Formula; Symmetry; Functional; Mean distance from the Ge site to its 6 nearest neighbours [Å]
Ge4SSe2Te; #10; DFT-r2SCAN; 2.833